First-principles data

silicon (Si), aluminum–gold defect pair (Al_Si–Au_Si), charge +1, spin 1/2, about Cs symmetry, nucleus: Si with 4 Si at 2.35 to 2.36 Å, 3.77 Å from the atom with the most spin / r2SCAN on HSE06 geometries / net spin on the atom (in its Voronoi cell) 0.021 electrons